According to DFT (PBE), MgZn5O6 (P3m1) (remark: doubtful: it includes the strain energy of another functional's geometry) has a formation energy from the elements of -1.58 eV per atom.
At the rev-vdW-DF2 level, orthorhombic S1 Se1 Sn2 (Pmn2₁, no. 31) shows a formation energy from the elements of -0.53 eV per atom.
At the DFT (r2SCAN) level, trigonal Al5 In1 P6 (P3m1, no. 156) (remark: doubtful: it includes the strain energy of another functional's geometry) shows a formation energy from the elements of -0.68 eV per atom.
At the PBEsol+SOC level, half-Heusler ScAuSn (F4̄3m, no. 216) shows a formation energy from the elements of -0.84 eV per atom.
At the PET-OMat-S+D3(BJ) (machine-learned potential) level, rhombohedral As2 Se1 Te2 (R3m, no. 160) shows a formation energy from the elements of -0.04 eV per atom.
At the DFT (PBE) level, InAl2NP2 (P3m1) shows a formation energy from the elements of -0.26 eV per atom.
According to DFT (PBE), hexagonal N2 W1 Zr1 (P6̄m2, no. 187) has a formation energy from the elements of -0.77 eV per atom.
At the MACE-MPA-0 (machine-learned potential) level, Nb₂SC MAX phase (P6₃/mmc, no. 194) shows a formation energy from the elements of -0.82 eV per atom.
According to revTPSS, monoclinic Hf1 Si4 Ta2 W1 (Pm, no. 6) (remark: doubtful: it includes the strain energy of another functional's geometry) has a formation energy from the elements of -0.51 eV per atom.
At the PBE+U level, tetragonal La1 Li1 O4 V1 (P4/nmm, no. 129) shows a formation energy from the elements of -2.94 eV per atom.
According to PBE+D3(BJ), trigonal Bi1 Sb1 Se2 (P3m1, no. 156) has a formation energy from the elements of -0.30 eV per atom.
According to DFT (r2SCAN), orthorhombic Ga2 Lu1 Pd1 (Cmmm, no. 65) (remark: doubtful: it includes the strain energy of another functional's geometry) has a formation energy from the elements of -0.73 eV per atom.
According to MACE-MPA-0 (machine-learned potential), WReSSe3 (P3m1) (remark: doubtful: it includes the strain energy of another functional's geometry) has a formation energy from the elements of -0.35 eV per atom.
According to DFT (r2SCAN), CdHgTe2 (R3m) has a formation energy from the elements of -0.38 eV per atom.
At the SevenNet-0+D3(BJ) (machine-learned potential) level, orthorhombic Hf1 O6 Sr2 Zr1 (Pmm2, no. 25) shows a formation energy from the elements of -3.40 eV per atom.
At the DFT (PBEsol) level, tetragonal Hf1 N3 Zr2 (I4/mmm, no. 139) (remark: doubtful: it includes the strain energy of another functional's geometry) shows a formation energy from the elements of -1.96 eV per atom.
According to DFT (PBE), rhombohedral Bi2 O6 Ru1 Ti1 (R3̄, no. 148) (remark: doubtful: it includes the strain energy of another functional's geometry) has a formation energy from the elements of -1.50 eV per atom.
According to RPBE, NiSi (P63/mmc) (started as wurtzite) has a formation energy from the elements of 0.07 eV per atom. In the lab, NiSi (Pnma) shows a formation enthalpy of -20.6 kcal/mol, or -0.447 eV/atom (298 K).
According to DFT (PBEsol), orthorhombic O1 Pb2 Zr1 (Cmmm, no. 65) has a formation energy from the elements of -0.51 eV per atom.
At the DFT (r2SCAN) level, trigonal S1 Si1 Zn3 (P3m1, no. 156) shows a formation energy from the elements of -0.13 eV per atom.
According to DFT (r2SCAN), rhombohedral Ga2 La1 O6 Y1 (R32, no. 155) (remark: doubtful: it includes the strain energy of another functional's geometry) has a formation energy from the elements of -2.94 eV per atom.
According to PET-OMat-S (machine-learned potential), C15 Laves phase TaV₂ has a formation energy from the elements of -0.12 eV per atom.
According to DFT (PBE), hexagonal As3 Ba2 Br3 Hf2 (P6̄m2, no. 187) has a formation energy from the elements of -1.25 eV per atom.
At the PET-MAD-S 1.6 (machine-learned potential) level, rhombohedral Ca1 Cl3 Hg1 (R3c, no. 161) shows a formation energy from the elements of -1.72 eV per atom.